DFT results

rev-vdW-DF2 run on CH3CHOH adsorbed on Mo(110) precovered with 1.1 PhMe per nm², 1.75 nm² cell finished: nearest-neighbour C_ads–Mo_surf distance = 2.26 angstrom, nearest-neighbour H_ads–Mo_surf distance = 2.09 angstrom, nearest-neighbour O_ads–Mo_surf distance = 2.28 angstrom, maximum C-H bond length within the adsorbate = 1.14 angstrom, intra-adsorbate C–C bond length = 1.53 angstrom, C-O bond length of the adsorbed species = 1.51 angstrom